Computed values

We ran r2SCAN on r2SCAN+rVV10 geometries on a C atom (bonded to 2 H and C, and to Si of the surface) of intact adsorbed C2H4 on β-Si$_{3}$N$_{4}$ (0001) surface without adsorbates (coverage 0.67 per nm²) (remark: the surface is metastable, as it has a lower form) and found that its Bader charge on C in the ground state is -0.62 e, its Bader charge on C in the core-hole state, including the charge of the hole is -1.33 e and its Bader electrons gained by the adsorbate upon core-hole creation (overestimates the charge transfer) is 0.36.
When a freestanding 1.07-nm-diameter nanowire oriented along the [001] direction of IrSi (space group Pnma) (40 atoms per repeat, as Ir20Si20, 300 K, current along the wire) is calculated with PBEsol + non-self-consistent spin-orbit coupling on rescaled r2SCAN geometries (remark: not checked against measurements), the conductance in the ballistic limit is 2.95 G₀, the specific ballistic conductance G$_{b}$/A is 0.255 ×10¹⁵ S/m², the ballistic conductance per unit area relative to bulk is 0.815 and the conductivity relative to bulk at the same constant relaxation time is 0.470.
We ran r²SCAN on an extra Ge atom in amorphous Zr41Si11N48 (relaxed from the largest voids, mean over sites) (remark: this method missed its lab check; a learned potential made the glass; single hops understate the barrier to diffusion) and found that its minimum migration energy for one hop is 1.11 eV.
We ran ωB97X-D3(BJ) on the gas-phase ligand exchange Mo((CH3)3CN)2(N(CH3)2)2 + SiH2Cl2 → Mo((CH3)3CN)2(N(CH3)2)Cl + SiH2ClN(CH3)2 and found that its entropy change of the reaction at 298 K and 1 bar is 3.7 J/(mol K) and its vibrational zero-point term in Δ$_{r}$H is 4.5 kJ/mol.
When an O atom (bonded to 2 In, 1 Ga and 1 Zn at 1.98 to 2.15 Å) in amorphous InGaZnO_x (In/Ga/Zn molar ratio 2/3/1) (defect-free, quenched sample 7) is calculated with LAK on r2SCAN geometries (remark: such values missed their lab check; a learned potential made the glass), the ¹⁷O quadrupole coupling C_Q (eQV_zz/h) is -1.70 MHz.
We ran GGA-PBEsol on diffusion of the pair of substitutional S and a vacancy on Si sites along the (011) twin boundary in C54 TiSi2 (with a the shortest axis and c the longest) (remark: not checked against measurements) and found that its E$_{seg}$ relative to the same defect in bulk TiSi$_{2}$ (negative = bound) is -0.59 eV.
When a Si atom (in a molecule with no bond to the surface; bonded to N and 3 C) of intact adsorbed SiMe3(NEt2) on Ru(0001) slab with H adatoms in threefold fcc sites at full monolayer coverage (coverage 0.99 per nm²) is calculated with r2SCAN ΔSCF on r2SCAN+rVV10 geometries (remark: its lab check passed, but had no case like this; at best metastable, as a reacted form is lower; the hole is probably overscreened in this small cell), the Si 2p3/2 binding energy (referenced to the Fermi level, calibrated to one measured line) is 100.10 eV.
We ran r2SCAN on HSE06 geometries on the sulfur-iron pair ($\mathrm{S_{N}}$–$\mathrm{Fe_{Ga}}$) in GaN (charge 0, spin 2, about Cs symmetry, nucleus: Ga with 4 N at 1.92 to 1.97 Å, 2.88 Å from the atom with the most spin, mean of 2 alike) and found that its ⁶⁹Ga quadrupole coupling constant is 4.74 MHz and its integrated spin magnetization in the atom's Voronoi volume is 0.004 electrons.
We ran HSE on the phosphorus-magnesium pair ($\mathrm{P_{Si}}$–$\mathrm{Mg_{Si}}$) in 4H-CSi (in its lowest form at each charge) (remark: not checked against measurements) and found that its ΔE^f (q = 0, hydrostatic, ΔV/V$_{0}$ = -1.5%) is 103 meV, its ΔE^f (q = 0, hydrostatic, ΔV/V$_{0}$ = +1.5%) is -103 meV, its E$_{form}$(ε$_{biax}$ = -2%) − E$_{form}$(ε$_{biax}$ = 0), (001) plane, q = 0 is 218 meV, its E$_{form}$(ε$_{biax}$ = +2%) − E$_{form}$(ε$_{biax}$ = 0), (001) plane, q = 0 is -275 meV, its strain-induced shift in formation energy for the lowest-energy defect orientation, uniaxial stress along [100], -1% strain, q = 0 is 8 meV and its strain-induced shift in formation energy for the lowest-energy defect orientation, uniaxial stress along [100], +1% strain, q = 0 is -97 meV.
When gallium at the coincidence-lattice interface between Ru(0001) and the O-terminated (0001) face of α-quartz SiO$_{2}$ (one solute atom per 0.82 nm², matched at 13:4 surface cells, rotated by 13.9°, SiO2 strained by -0.9% and -0.9%) is calculated with RPBE (remark: the same calculation in r2SCAN missed its lab check; an idealized interface, with no sites tried inside the SiO2; the fracture surfaces are metastable; the bare oxygen-rich face may have a lower form), the Δ(2γ_int) per solute atom in the Rice-Wang model, solute on the Ru fracture surface (negative = embrittling) is -0.68 eV.
When interstitial ruthenium in Si (neutral, 2 unpaired electrons, 1e20 defects/cm³) is calculated with r2SCAN + T-matrix and Boltzmann transport (remark: this method missed its lab check; leaves out scattering by the defect's spin or reorientation), the ⟨τ$_{ph}$-def⁻¹⟩ at 1 THz is 0.43 ns⁻¹, the ⟨τ$_{ph}$-def⁻¹⟩ at 1.5 THz is 3.0 ns⁻¹, the ⟨τ$_{ph}$-def⁻¹⟩ at 2 THz is 16 ns⁻¹, the ⟨τ$_{ph}$-def⁻¹⟩ at 3 THz is 280 ns⁻¹, the ⟨τ$_{ph}$-def⁻¹⟩ at 4 THz is 120 ns⁻¹ and the ⟨τ$_{ph}$-def⁻¹⟩ at 6 THz is 87 ns⁻¹.
We ran r2SCAN+rVV10 on a (001)-oriented polar orthorhombic Hf$_{0.5}$Zr$_{0.5}$O$_{2}$ film (space group Pca2_1) between two short-circuited RuAl(110) electrodes (8 cation planes thick, ordered alloy, CsCl-type RuAl strained to fit the film, abrupt single-domain model, polarization counted from cubic fluorite, with 1/2 N added for each outermost cation at its top interface, polarized toward the top interface, at the interface that the polarization points away from) (remark: not checked against measurements) and found that its interface distance d from the film's terminal cations to the electrode's first atomic layer is 2.71 Å, its out-of-plane buckling of the electrode's atomic layer adjacent to the film is 0.27 Å, its areal charge density σ of the nearer electrode half from Bader analysis is 3.58 e/nm², its average Bader charge of the film's outermost O atoms is -1.39 e and its largest outward offset of the film's O from its terminal cation layer is 1.55 Å.
When Be on Al's site next to Mg on Al's site in wurtzite AlN (space group P63mc) (charge -1, spin 1/2, about Cs symmetry, nucleus: Al with 4 N at 1.87 to 1.92 Å, 2.79 Å from the atom with the most spin) is calculated with PBEsol on HSE06 geometries, the integrated spin magnetization in the atom's Voronoi volume is -0.003 electrons.
When interstitial aluminum in alpha-Al$_{2}$O$_{3}$ (net spin 0 μB at charge +1 and 1 μB at charge 0, in a metastable form at charge +1) is calculated with r²SCAN (remark: a lower electronic state was found; from an extrapolated curve; such values missed their lab check), the energy released on relaxing charge state 0 from the equilibrium geometry of charge state +1 to its own is 2.38 eV and the Huang–Rhys factor in charge state 0, starting from the geometry of charge state +1 is 41.
When a Zn atom (bonded to 4 O; 3.82 Å from the defect) at interstitial H (charge -1; as a hydroxyl; nearest metals Zn at 2.5 Å, Zn at 2.7 Å, Zn at 2.8 Å, Zn at 2.8 Å and Ga at 3.0 Å) in amorphous In-Ga-Zn oxide (In:Ga:Zn = 1:1:4) is calculated with LAK on r2SCAN geometries (remark: such values missed their lab check; a learned potential made the glass; metals trap two of the electrons, and in HSE06 such forms are almost never as stable as charge +1), the ⁶⁷Zn C_Q is 16.5 MHz.
When the vacancy-beryllium pair ($\mathrm{V_{As}}$–$\mathrm{Be_{B}}$) in c-AsB (charge 0, atom: As with 3 B at 2.06 to 2.09 Å and 1 Be at 2.18 Å, 2.2 Å from the defect) is calculated with r2SCAN ΔSCF (remark: such values missed their lab check; one k-point can split like atoms by about 0.3 eV), the ΔBE(As 3d) vs. defect-free bulk is -0.64 eV, the As 3d BE shift due to initial-state effects, relative to the perfect lattice is -0.64 eV and the final-state term of the As 3d CLS (referenced to the defect-free bulk) is 0.00 eV.
When a surface Cu atom (bonded to 8 Cu, and to N of the adsorbate; 0.1 Å above the adsorbate-free surface's top heavy atom; one of 2 alike) beside intact adsorbed NH2 on bare Cu(100) slab (coverage 0.99 per nm²) is calculated with RPBE ΔSCF on r2SCAN+rVV10 geometries, the Cu 2p3/2 binding energy (referenced to the Fermi level, calibrated to one measured line) is 932.40 eV and the E$_{B}$(Cu 2p3/2) − E$_{B}$(substrate Cu 2p3/2) is -0.41 eV.
When Si–O bond cleavage in Si(OH)$_{2}$F-OSiH$_{3}$ (a cluster model of SiO$_{2}$) by HF in aqueous solution (2 further explicit waters, etchant at 1 mol/L, associative path) is calculated with PBE0-D3(BJ)/SMD//B3LYP-D4 (remark: this method missed its lab check), the Gibbs free energy of activation ΔG‡ at 25 °C for the greatest climb from the reactants or any previously reached minimum is 48.3 kJ/mol and the per-bond log10 TST rate (rate in s⁻¹) for 1 M etchant at T = 25 °C is 4.3.
We ran RPBE//rev-vdW-DF2 on SiH3SiH2SiH2 adsorbed on Co/Si-terminated CoSi(100) precovered with 1.9 (Cp) per nm² (1.56 nm² cell) (remark: the same calculation in rev-vdW-DF2 missed its lab check on clean surfaces; an adsorbate has partly split; an adsorbed state may be short-lived; the clean surface was searched harder than the layer; the clean surface's cell may differ in width) and found that its change in E$_{ads}$ with respect to the pristine surface (positive = less strongly bound) is 0.56 eV.
We ran PBE0-D3(BJ)/SMD//B3LYP-D4 with no outer waters on the reaction [Ge(OH)$_{5}$]⁻(aq) + C$_{4}$H$_{6}$O$_{5}$(aq) ⇌ [Ge(C$_{4}$H$_{4}$O$_{5}$)(OH)$_{3}$]⁻(aq) + 2 H$_{2}$O (ligand, in any protonation state: L-malate) (remark: not checked against measurements, and ωB97M-V/SMD's mean absolute error on binding constants is 9.3 log units) and found that its log10 equilibrium constant (25 °C) is 12.9.
We ran r²SCAN on a freestanding 4.8-nm-thick (110)-oriented thin film of Al$_{2}$Cu (space group I4/mcm) (45 atomic layers, both faces Al-terminated and cut 1.35 Å above the next Al layer, 300 K, current along [001], by projection on atomic spheres) and found that its G$_{layer}$/G$_{total}$ (ballistic, layer 43 from the top, Cu) is 5.0 %, its G$_{layer}$/G$_{total}$ (ballistic, layer 44 from the top, Al) is 0.9 % and its G$_{layer}$/G$_{total}$ (ballistic, layer 45 from the top, Al) is 2.1 %.
When Zr on Hf's site next to interstitial Cu in monoclinic HfO2 (space group P21/c) (charge +2, spin 1/2, about C1 symmetry, nucleus: O with 1 Cu at 1.90 Å and 3 Hf at 2.14 to 2.20 Å, 1.9 Å from the atom with the most spin, the lower in isotropic coupling's size of 2 such) is calculated with HSE, the p-orbital spin population in the atom's PAW sphere is 0.077 electrons.
When an In atom (with a share of the trapped electrons; neighbours O at 2.23, 2.27, 2.32, 2.35 and 2.39 Å; nearest metal In at 2.86 Å; 1.78 Å from the defect) at an O vacancy with one H 3.2 Å away (charge -1; as H on metal; the missing O was bonded to 4 In; the metals nearest to the vacant site are In at 1.8 Å, In at 1.8 Å, In at 2.4 Å, In at 3.8 Å and In at 3.8 Å) in amorphous In-Ga oxide (In:Ga = 3:1) is calculated with r²SCAN (remark: a learned potential made the glass; metals trap two of the electrons, and in HSE06 such forms are almost never as stable as charge +1), the excess s-electron population in the atomic sphere over that of the same atom in the absence of the defect is 0.11.
We ran r²SCAN on an In atom (bonded to 6 O; 3.07 Å from the defect) at an O vacancy holding one H (charge -1; as H on metal; the missing O was bonded to 2 In and 1 Ga; nearest metals Ga at 1.7 Å, In at 1.8 Å, In at 2.2 Å, Ga at 3.1 Å and Ga at 3.4 Å) in amorphous InGaZnO_x (In/Ga/Zn molar ratio 3/2/1) (remark: not checked against measurements; a learned potential made the glass; it may ionize in a larger cell; metals trap two of the electrons, and in HSE06 such forms are almost never as stable as charge +1; without the cell's charged background, about 0.2 eV higher per unit of positive charge; with the core hole its sign may differ) and found that its initial-state ΔBE(In 1s) vs. the In mean in the defect-free film is -0.19 eV and its In 1s BE shift (initial state only, same atom, defective minus pristine) is -0.22 eV.